Simulation summary

| Compound | Space group | System | Theory | Remark | Result |
|---|---|---|---|---|---|
| hydrogenated amorphous silicon nitride (a-SiN:H, 20 at.% H, Si$_{44}$N$_{62}$H$_{26}$ supercell) | - | one H2O molecule, at one cell's bottleneck, in a ring of 9 Si and 9 N atoms, centred 1.7 Å from the nearest atom of the undisturbed glass, closest contact H to H 1.36 Å | r2SCAN+rVV10 | the glass is a bond-switching model; for the intact gas, which may also react with the glass | diffusion jump length λ 4.4 Å; largest shift in position of a glass atom from before to after the hop 0.4 Å; E$_{TS}$ − E(shallower site) for that single hop at coarser settings 0.57 eV; activation energy for that single hop out of the deeper well (coarser computational settings) 0.94 eV |
| amorphous Ta2O5 with 4.7 OH per nm² | - | reaction OH* + BuPO3H2 → O2P(OH)Bu* + H2O (BuPO3H2 = butylphosphonic acid), 1.27 nm² cell, gas at 10 Pa | transition-state theory on HSE06-D3(BJ)//r2SCAN+rVV10 | not checked against measurements; one patch of a glass that a learned potential made; the slab has a lower form; with estimated vibrations | E$_{a}$ for desorption of the gaseous product (Arrhenius, 250 °C) 1.12 eV; log10(k$_{des}$/s⁻¹) of the gaseous product at 250 °C 5.5 |
| Si | - | $\mathrm{H_{i}}$-$\mathrm{Ge_{Si}}$ pair, charge +1, nearly C3v symmetry, atom: the defect's H, with 1 Si and 1 Ge as neighbours | DFT (r2SCAN) | the structure may be metastable in r2SCAN | highest single-atom vibrational wavenumber with all other atoms frozen 2104 cm^-1; middle principal Einstein frequency of the atom with the rest of the lattice held fixed 285 cm^-1; lowest vibrational wavenumber from the single-atom partial Hessian (all other atoms frozen) 282 cm^-1 |
| an adlayer of BH on Ir(111) | - | 1.03 nm² cell | r2SCAN+rVV10//rev-vdW-DF2 | - | E$_{f}$ per adsorbate at 15.5 nm⁻² (average, referenced to BH$_{3}$(g) and H$_{2}$(g)) -2.21 eV; E$_{f}$ per adsorbate at 17.4 nm⁻² (average, referenced to BH$_{3}$(g) and H$_{2}$(g)) -1.96 eV; E$_{f}$ per adsorbate at 21.3 nm⁻² (average, referenced to BH$_{3}$(g) and H$_{2}$(g)) -1.60 eV; E$_{f}$ per adsorbate at 23.3 nm⁻² (average, referenced to BH$_{3}$(g) and H$_{2}$(g)) -1.43 eV |
| wurtzite-phase Al$_{0.67}$Sc$_{0.33}$N (0001) layer between two grounded C-terminated TaC (111) contacts | - | 8 cation planes thick, ordered alloy with zigzag chains of the rarer cation, rock-salt TaC strained to fit the film, abrupt single-domain model | r2SCAN+rVV10 | not checked against measurements | lower principal epitaxial strain of the electrode on the film (tensile positive) 3.3 %; higher principal misfit strain in the electrode fitted to the film (+ tensile, − compressive) 3.8 % |
| amorphous In-Zn-O with In:Zn = 2:1 | - | In atom (neighbours O at 2.14, 2.14, 2.19, 2.19, 2.20 and 2.31 Å; nearest metal Zn at 3.03 Å; 4.34 Å from the defect) at an O vacancy (charge +1; the missing O was bonded to 3 In; nearest metals In at 1.8 Å, In at 2.3 Å, In at 3.4 Å, In at 3.6 Å and In at 3.7 Å) | LAK on r2SCAN geometries | a learned potential made the glass; it may ionize in a larger cell; this form is never the stable one in HSE06 | s-like net spin within the atom's PAW radius 0.003 electrons; p-projected spin density integrated over the atomic PAW sphere 0.002 electrons; d-projected spin population within the atomic PAW sphere 0.001 electrons |
| AlHCl(a) → AlCl(a) + H(a) on IrAl(110)-Al/Ir | - | - | harmonic transition-state theory on r2SCAN+rVV10//rev-vdW-DF2 | the same calculation in rev-vdW-DF2 missed its lab check on barriers; a bond is so stretched that an adsorbate may be little more than its pieces | log10 of the forward rate coefficient in s⁻¹ at 200 °C 12.0; log10 of the forward rate coefficient in s⁻¹ at 300 °C 12.2; log10 of the forward rate coefficient in s⁻¹ at 400 °C 12.4 |
| clean (10$\bar{1}$0)-oriented AlN surface | - | O atom (in ClMoO2; bonded to Mo, and to Al of the surface) of reacted MoO2Cl2 (split into ClMoO2 (on Al and N) and Cl (on Al)), coverage 1.08 per nm² | PBEsol ΔSCF on r2SCAN+rVV10 geometries | not checked against measurements; other products may be lower | O 1s core-level shift with respect to Mo-bound O in gaseous MoO$_{2}$Cl$_{2}$ -3.12 eV |
| vacancy of S in free-standing monolayer PdS2 (pentagonal) | - | - | r2SCAN+rVV10+SOC | such values missed their lab check | ε(+/0) − E$_{v}$ -0.36 eV; E$_{c}$ − ε(+/0) 1.78 eV; ε(+1/0) − E$_{vac}$ -6.11 eV; ε(0/-) − E$_{v}$ 1.59 eV; E$_{c}$ − ε(0/-) -0.18 eV; ε(0/-1) − E$_{vac}$ -4.15 eV |
| gas-phase dissociative ionization e⁻ + Ni(OH)(acac) → Ni(OH) + acac⁺ (rearranged) + 2 e⁻ | - | acac: acetylacetonato | ωB97M-V//ωB97X-D3(BJ) | not checked against measurements | thermodynamic threshold energy at 0 K 12.42 eV |
| Ga$_{2}$O$_{3}$ with an amorphous structure | - | Ga atom (neighbours O at 1.94, 1.95, 1.95 and 2.05 Å; H at 1.62 Å; nearest metal Ga at 2.93 Å; 1.62 Å from the defect) at an O vacancy holding one H (charge -1; as H on metal; the missing O was bonded to 3 Ga; nearest metals Ga at 1.6 Å, Ga at 1.9 Å, Ga at 2.4 Å, Ga at 3.2 Å and Ga at 3.5 Å) | HSE06 ΔSCF on r2SCAN geometries | not checked against measurements; a learned potential made the glass; metals trap two of the electrons, and in HSE06 such forms are almost never as stable as charge +1; without the cell's charged background, about 0.2 eV higher per unit of positive charge | Ga 2p binding energy relative to the average for gallium in the defect-free film 0.16 eV |
| the gas-phase dissociation GeMe3(NCO)⁻ → GeMe3⁻ + NCO | - | - | ωB97M-V//ωB97X-D3(BJ) | not checked against measurements; the ion is at best metastable; a dipole-bound anion wouldn't show in this basis | energy of dissociation at 0 K 2.56 eV |
| gaseous C2F3Cl | - | name: chlorotrifluoroethylene | PBE0-D3(BJ)//ωB97X-D3(BJ) | not checked against measurements | vertical electron detachment energy of the anion 3.11 eV |
| isolated neutral P–Kr atom pair | - | lowest electronic state found, relative to the separate atoms | scalar-relativistic LDA | not checked against measurements | interatomic potential energy U(r) at r = 1.1 Å 74.63 eV; interatomic potential energy U(r) at r = 1.2 Å 49.81 eV; interatomic potential energy U(r) at r = 1.3 Å 32.99 eV; interatomic potential energy U(r) at r = 1.4 Å 21.79 eV; interatomic potential energy U(r) at r = 1.5 Å 14.39 eV; interatomic potential energy U(r) at r = 1.6 Å 9.531 eV |
| Ti2N | P42/mnm | W migration by the vacancy mechanism, on Ti's site, paired with a vacancy of Ti | RPBE on r2SCAN geometries | the same calculation in r2SCAN missed its lab check | activation energy of diffusion at a fixed vacancy concentration 3.17 eV |
| polar orthorhombic ZrO$_{2}$ (space group Pca2₁) | - | clamped to the polar phase's (111) plane at +1% biaxial strain, in its own lowest orientation | DFT (LDA) | not checked against measurements | minimum pseudocubic lattice parameter 5.035 Å; length of the middle pseudocubic axis 5.046 Å; longest edge of the pseudocubic cell 5.237 Å |
| 180° (100) wall between ferroelectric domains of Pca21 orthorhombic Hf$_{0.75}$Zr$_{0.25}$O$_{2}$ | - | with the tetragonal pattern kept and the polar layers in register, cations ordered with one Zr in each 12-atom cell | DFT (r2SCAN) | not checked against measurements | domain-wall energy 235.6 mJ/m²; DW motion barrier for a uniform one-step displacement of the whole wall, O confined to its cation tetrahedron 105.4 mJ/m²; difference in polarization between the two sides of the wall, O staying in its cation tetrahedron 104.1 μC/cm2 |
| tetragonal P42/nmc Hf$_{0.5}$Zr$_{0.5}$O$_{2}$ with Sc substituting 18.8% of the cation sites and charge-compensating vacancies on 4.69% of the O sites | - | stress-free, one quasi-random Hf13Zr13Sc6O61 cell | r2SCAN+rVV10 | the tetragonal cell is distorted, and is tetragonal only on average; nearer to cubic than to tetragonal | average effective coordination number of O 3.6; average bond length of O 2.148 Å |
| SiMe3(OEt) adsorbed on bare β-Mo2N(001) | - | coverage 0.69 per nm², intact | r2SCAN+rVV10 | the surface is metastable, as it has a lower form | min. d(O–Mo), adsorbate O to surface Mo 2.34 Å; largest change in silicon-oxygen bond length on adsorption 0.047 Å; largest change in carbon-oxygen bond length on adsorption 0.033 Å; largest change in carbon-hydrogen bond length on adsorption 0.016 Å |
| β-Si$_{3}$N$_{4}$ | P6$_{3}$/m, #176 | $\mathrm{Mn_{Si}}$ defect, charge 0, spin 3/2, about Cs symmetry, nucleus: Mn with 4 N at 1.80 to 1.85 Å, part of the defect and with the most spin | DD-PBE0 on HSE06 geometries | - | net spin within the atom's Voronoi cell 2.804 electrons |
| GaAs | - | vacancy on As's site, charge +3, no free-carrier scattering, 1e20 defects/cm³ | PBEsol (partly with r2SCAN force constants) + T-matrix and Boltzmann transport | the same calculation in r2SCAN missed its lab check on dopants that give free carriers; the defect's scattering is probably a little low; a lower structure may have been missed; this charge state may not be the stable one | reduction in lattice thermal conductivity at 300 K 61 %; increase in inverse thermal conductivity at 300 K 44 m K/kW |
| gaseous NbBr3 | - | - | ωB97M-V//PBE0-D3(BJ) | - | spin multiplicity of the lowest-energy spin state 3 |
| amorphous 4:1:1 indium-gallium-zinc oxide | - | In atom (bonded to 5 O; 2.81 Å from the defect) at an O vacancy holding one H (charge +1; as H on metal; the missing O was bonded to 2 In, 1 Ga and 1 Zn; nearest metals Ga at 2.0 Å, Zn at 2.2 Å, In at 2.4 Å, In at 2.6 Å and In at 2.8 Å) | LAK on r2SCAN geometries | such values missed their lab check, which had only other elements; a learned potential made the glass | C_Q (e²qQ/h) of ¹¹⁵In 327 MHz |
| SiO$_{2}$ film on Si$_{3}$N$_{4}$ | - | Si atom (bonded to 3 O at 1.62 to 1.64 Å and 1 Si at 2.35 Å; 1.3 Å from the defect's centre; 4.7 Å into the amorphous SiO2 from the interface) at an O vacancy (charge 0; 4.0 Å into the amorphous SiO2 from the interface) in a stack | r2SCAN ΔSCF on HSE06 geometries | atoms' shifts narrowly missed their lab check; one small model of the interface; the frozen core made Si's shifts 12% too large in test molecules | E$_{B}$(Si 2p, with defect) − E$_{B}$(Si 2p, same atom without defect) -0.64 eV |